First-principles data

We ran r2SCAN on Cl-segregated Mo(110)/3C-SiC(111) coincidence interface, Si-terminated (Γ = 1/0.84 atoms/nm², 6:5 interface supercell, twisted by 19.5°, SiC lattice strained 2.3% and 0.2%) (remark: not checked against measurements; an idealized interface, with no sites tried inside the SiC) and found that its free-surface segregation energy of a solute from a substitutional site in bulk Mo to the Mo fracture surface (negative if bound) is -6.53 eV.
When sigma-9 (114)[11̄0] symmetric tilt grain boundary in bcc Mo containing Au (one solute per 0.84 nm² of boundary area) is calculated with r2SCAN (remark: not checked against measurements), the surface binding energy of the solute relative to a substitutional site in bulk Mo, negative for binding, at the most stable site on either fracture surface is -2.57 eV.
We ran r2SCAN on Nb at the Mo(110)/TaN(0001) coincidence interface with Ta-terminated WC-type TaN (Γ = 1/1.05 atoms/nm², 15:14 interface supercell, twisted by 0.4°, TaN lattice strained 1.4% and -0.7%) (remark: not checked against measurements; an idealized interface, with no sites tried inside the TaN; the host has moments that may be an artifact) and found that its free-surface segregation energy of a solute from a substitutional site in bulk Mo to the Mo fracture surface (negative if bound) is -0.20 eV.
When Ti at the coincidence-site interface joining Mo(110) to TiN(001) (Γ = 1/0.84 atoms/nm², 12:10 interface supercell, twisted by 26.2°, TiN lattice strained -1.9% and -4.1%) is calculated with r2SCAN (remark: not checked against measurements; an idealized interface, with no sites tried inside the TiN; the fracture surfaces are metastable), the free-surface segregation energy of a solute from a substitutional site in bulk Mo to the Mo fracture surface (negative if bound) is -0.21 eV.